## NiAs-type AlAs, -1.2% biaxial strain in the (0001) plane
PET-MAD-S 1.6 (machine-learned potential) results
frequency of the lowest Γ-point optical mode (negative values denote imaginary frequencies): 157.0 cm-1